- PbHgCl₆ (R3̄): AM05 (remark: doubtful: it includes the strain energy of another functional's geometry) formation energy -0.53 eV/atom
- CH₃Cl (Cmc2₁), under 6 GPa: rVV10 volume 8.8 Å³/atom
- VWRhPt (Pmmm): GAM density of states within about 0.2 eV of the Fermi level 0.589 states/eV per atom, mean Fermi velocity 5.256 10⁵ m/s, shear modulus (Hill average) 157.2 GPa, Young's modulus (Hill average) 390.8 GPa, Poisson's ratio (Hill average) 0.243, longitudinal speed of sound in a polycrystal 5.514 km/s
- HfSeTe (P3m1), +3% equibiaxial strain in (0001): r2SCAN+D3(BJ) calculated smallest direct gap 1.107 eV
- Be₂MgP₂ (P3̄m1): r2SCAN elastic constant C33 192.2 GPa, elastic constant C44 45.36 GPa, Poisson's ratio (Hill average) 0.222, longitudinal speed of sound in a polycrystal 8.620 km/s, transverse speed of sound in a polycrystal 5.154 km/s, elastic Debye temperature 700.4 K
- Ge₅Si (Imm2): r2SCAN calculated band gap 0.65 eV
- CoCu2Pd2 (P3m1), at 16 GPa: PBEsol density of states within about 0.2 eV of the Fermi level 1.234 states/eV per atom, spin polarisation near the Fermi level -81.00 %, largest spin moment on one atom 1.821 μB
- Co₄Si (I4/m), -1% uniaxial strain parallel to [001]: HSE06 net magnetic moment 1.38 μB/atom
- In5Cu (P-3m1): PET-MAD-S 1.6 (machine-learned potential) bulk modulus 44 GPa
- NbAlBa₂O₆ (Fm3̄m): WC calculated smallest direct gap 3.054 eV
- Al₅In₂P₄As₃ (R3m): MACE-MPA-0 (machine-learned potential) shear modulus (Hill average) 34.37 GPa, Young's modulus (Hill average) 90.21 GPa, elastic constant C11 135.7 GPa, elastic constant C12 57.25 GPa, elastic constant C13 47.00 GPa, elastic constant C33 146.6 GPa
- ordered Mg₀.₅Hg₀.₅Se₀.₇₅Te₀.₂₅ (R3m): vdW-DF3-opt2 volume 29.8 Å³/atom